DFT results

| Compound | Space group | Theory | Result |
|---|---|---|---|
| Mn2O3 | Pca21 | r2SCAN+U | magnetization M 0.00 Bohr magnetons per atom |
| RbCr2F6 | Pnma, #62 | r2SCAN+U | enthalpy of formation -2.99 eV/atom |
| ordered ZrSe2.5S0.5 | Pm, #6 | r2SCAN+rVV10 | magnetization M 0.00 Bohr magnetons per atom |
| Gd2SnS5 | Pbam | r2SCAN+rVV10 | calculated direct band gap 0.44 eV |
| Ba2MoO4 | I4/mmm | r2SCAN meta-GGA | cell volume per atom 15.7 Å³/atom |
| TiPt2Be | P63/mmc | r2SCAN meta-GGA | enthalpy of formation -0.83 eV/atom |
| NaZnN | Cmme, #67 | r2SCANh | calculated electronic band gap 2.01 eV |
| ordered GeTe0.5Se0.5 | R3m, #160 | HSE06 hybrid DFT | calculated direct band gap 0.90 eV; calculated Eg (with SOC) 0.64 eV |
| Li5Mn3N6 | P31m, #157 | r2SCAN meta-GGA | enthalpy of formation -0.55 eV/atom |
| Cs2CeI6 | P4/mnc | DFT (PBE) | magnetization M 0.00 Bohr magnetons per atom |
| NaCrP2Se6 | C2, #5 | r2SCAN+rVV10 | density 4.24 g/cm3; E_hull (compound itself excluded from the hull) -41 meV per atom; energy of cohesion 3.37 eV/atom |
| RhPt3Zn4 | P4/mmm, #123 | r2SCAN meta-GGA | bulk modulus B0 195 GPa |